Simulation summary

formula & symmetry & system & functional & result \\
\hline
RuNiAl$_{12}$ & Amm2, no. 38 & - & v2-sregTM & density of states within about 0.4 eV of the Fermi level 0.402 states/eV per atom \\
IrNiSi$_4$ & R$\bar{3}$m, no. 166 & - & GGA-PBEsol & density of states within about 0.4 eV of the Fermi level 0.252 states/eV per atom \\
ScTaFe$_4$ & F$\bar{4}$3m, no. 216 & Nb incorporated on the Ta sublattice, 1 of 4 replaced & AM05 & density of states within about 0.4 eV of the Fermi level 0.935 states/eV per atom; spin polarisation near the Fermi level -8.07 %; net spin moment of the cell 25.54 μB; largest spin moment on one atom 1.862 μB \\
Nb$_3$B$_2$ & P4/mbm, no. 127 & Pb incorporated on the Nb sublattice (12-fold site), x_Pb = 16.7% & r²SCAN & density of states within about 0.4 eV of the Fermi level 0.459 states/eV per atom \\
Zr$_4$C$_2$TeSe & P$\bar{6}$m2, no. 187 & - & HISS & density of states within about 0.4 eV of the Fermi level 0.187 states/eV per atom \\
Ti$_4$CrPd$_3$ & P4/mmm, no. 123 & neutral Pd vacancy (13-fold site), 32-atom host supercell & GGA-PBEsol & density of states within about 0.4 eV of the Fermi level 1.118 states/eV per atom \\
TiTaMoRu & F$\bar{4}$3m, no. 216 & neutral antisite Ta on the Ti sublattice, 32-atom host supercell & r²SCAN & density of states within about 0.4 eV of the Fermi level 0.619 states/eV per atom \\
YAlGe & I4/mmm & - & r²SCAN & density of states within about 0.4 eV of the Fermi level 0.392 states/eV per atom \\
Mg$_4$AuCu & I422, no. 97 & Mn incorporated on the Cu sublattice, 1 of 4 replaced & GGA-PBEsol & density of states within about 0.4 eV of the Fermi level 0.431 states/eV per atom; spin polarisation near the Fermi level -13.54 %; largest spin moment on one atom 3.316 μB \\
Zr3Se2Te4 & P-3m1 & Ta substituting for Zr (next to 6 Te), 1 in 12 & HSE06+D3(BJ) & density of states within about 0.4 eV of the Fermi level 0.242 states/eV per atom \\
PdAl6Ge2 & P31m & neutral Ge vacancy, 27-atom cell & r2SCAN-L & density of states within about 0.4 eV of the Fermi level 0.282 states/eV per atom \\
YScRhPt & P4mm, no. 99 & neutral Pt vacancy, 32-atom host supercell & BEEF-vdW & density of states within about 0.4 eV of the Fermi level 0.582 states/eV per atom \\